cubic CsNa2As (cesium sodium arsenide) (space group Fm-3m, No. 225) was studied in MACE-MPA-0 (machine-learned potential), where its minimum optical phonon frequency ω_min at the Γ point (imaginary modes negative) equals 73.64 1/cm.
Mg6WO8 (space group Fm-3m) was studied in MACE-MPA-0 (machine-learned potential), where its minimum optical phonon frequency ω_min at the Γ point (imaginary modes negative) equals 128.7 1/cm.
Cr2PdB2 (space group Immm) was studied in MACE-MPA-0 (machine-learned potential) (remark: not the ground state), where its minimum optical phonon frequency ω_min at the Γ point (imaginary modes negative) equals 168.4 1/cm.
Within DFT (LDA), tetragonal PtPd2Cu intermetallic (space group P4/mmm, No. 123) is found to have a minimum optical phonon frequency ω_min at the Γ point (imaginary modes negative) of 141.2 1/cm.